DFT (PBE) predicts that LaLuAl2O6 in R32 (-2.4% biaxial strain in the (0001) plane) has a V/N of 10.3 Å^3/atom.